First-principles data

crystal & symmetry & method & result \\
\hline
Sc4HgS2 & Cmcm & r2SCAN meta-GGA & bulk elastic modulus 91 GPa \\
monoclinic VNiO$_{4}$ & #12 & r2SCAN+U & bulk elastic modulus 130 GPa \\
Sr3MnTi2O9 & P4/mmm & a learned potential, on slabs that it relaxed and DFT didn't & area-weighted surface energy of the Wulff shape (MLIP-relaxed slabs, no DFT relaxation) 1.356 J/m^2; fractional contribution of the dominant facet family to the Wulff surface area, using MLFF-relaxed rather than DFT-relaxed slabs 30 %; flatness of the Wulff polyhedron based on surface slabs relaxed only with a machine-learned force field 1; elongation of the Wulff construction from slabs optimized with a machine learning interatomic potential but not with DFT 1.02; ECS sphericity from MLFF-relaxed slabs without DFT relaxation 0.97 \\
monoclinic CrSb$_{7}$As$_{24}$Te$_{48}$ & #8 & HSE06 hybrid DFT & calculated bandgap energy 0.60 eV \\